Simulation summary

Calculations on the fcc Rh(111) / Mo-terminated A15 Mo3Si(001) junction (listed from the bottom up, matched at 15:4 surface cells, strained by up to 1.4%, each crystal's close-packed rows turned from the last one's by 14°) with PBEsol + Landauer transport (remark: the same calculation in r2SCAN missed its lab check on sharp joins of pure metals; an idealized interface; may not be converged) yield a specific resistance (resistance × area) of 1.32 fΩ m², an average electron reflection coefficient, incident from the bottom Rh of 79.1 %, a mean electron reflection probability for incidence from the upper Mo₃Si of 42.2 % and a G/A (Landauer) of 0.4582 ×10¹⁵ S/m².
Calculations on a C atom (in C5H15N2Si; bonded to 3 H and N; one of 4 alike) of the adsorbed product of the step N-H* + SiMe2(NMe2)2 → N-SiMe(NMe2)2* + CH4 on Si₃N₄(0001) (β phase, NH₂: 6.0 nm⁻², NH: 6.0 nm⁻²) (adsorbate coverage of 0.67 per nm²) with HSE06 ΔSCF on r²SCAN+rVV10 geometries (remark: not checked against measurements; the product may have lower forms) yield a C 1s core-level shift with respect to C bound to 3 H and N in gaseous bis(dimethylamino)dimethylsilane of -1.17 eV.